DFT results

Crystal; System; Functional; Remark; Result
Ge(111), with one H on each top Ge atom; etch step (*Ge)SiI3 + H2O(g) → *GeH + SiI3(OH)(g) (H2O breaking the last Si-Ge back bond), 1.25 nm² cell; r2SCAN+rVV10; its k-points omit Γ, so the gap may be too wide; lowest unoccupied orbital energy ε_LUMO of the slab relative to E_vac (post-step, any volatile product removed) -3.20 eV
dried amorphous SiO2, with strained, exposed Si and 1.4 free OH per nm²; reaction O-H* + InMe3 → O-InMe2* + CH4 (first ligand exchange), 1.45 nm² supercell; HSE06-D3(BJ)//r2SCAN+rVV10; one patch of a glass that a learned potential made; lowest unoccupied orbital energy of the slab on the vacuum scale after the step, once any gaseous product has left -1.96 eV
silicon (001)-2x1 passivated with chlorine except at the sites involved; reaction F* + H* → HF(g) (recombinative desorption) at the two atoms of one dimer (Si-F and Ge-H), 2.36 nm² supercell; r2SCAN+rVV10; its k-points omit Γ, so the gap may be too wide; lowest unoccupied orbital energy of the slab on the vacuum scale after the step, once any gaseous product has left -4.97 eV